We ran PBEsol on W diffusion along the (21-31) twin boundary in hcp Ru (remark: the same calculation in r2SCAN missed its lab check) and found that its energy of the substitutional W above the most stable state of W there is 0.00 eV, its energy of the pair of substitutional W and a vacancy on Ru sites above the most stable state of W there is 1.45 eV and its energy of the W interstitial or interstitialcy above the most stable state of W there is 1.70 eV.